DFT results

Q: What does HSE06 give for PdCsF$_{3}$ (P6$_{3}$/mmc, no. 194)?
A: The average volume per atom is 18 Å³/atom.